When Hf4ZrTiN4 in Pm is calculated with LAK (remark: doubtful: it includes the strain energy of another functional's geometry), the energy of mixing from Hf2ZrN2 and Hf2TiN2 in the P2/m structure is 12.36 meV/atom.